Computed values

r2SCAN+rVV10 with HSE06 band edges predicts that a rhombohedral MgAl2Se4(0001)/trigonal Pd3P2S8(0001) heterostructure has a barrier height for holes going from MgAl2Se4 to Pd3P2S8 of 1.60 eV and a barrier height for electrons going from Pd3P2S8 to MgAl2Se4 of 1.03 eV.

r2SCAN+rVV10 with HSE06 band edges gives a 4H SiC(11-20)/orthorhombic InPO4(011) heterostructure a barrier height for holes going from SiC to InPO4 of 1.90 eV and a barrier height for electrons going from InPO4 to SiC of 0.52 eV.

r2SCAN+rVV10 with HSE06 band edges predicts that a tetragonal TeO2(110)/tetragonal RuIn3(100) heterostructure has a barrier height for holes going from TeO2 to RuIn3 of -2.52 eV and a barrier height for electrons going from RuIn3 to TeO2 of 1.05 eV.

r2SCAN+rVV10 with HSE06 band edges predicts that a GaSe(0001) [P63/mmc]/tetragonal CaHCl(001) heterostructure has a barrier height for holes going from GaSe to CaHCl of 1.74 eV and a barrier height for electrons going from CaHCl to GaSe of -1.39 eV.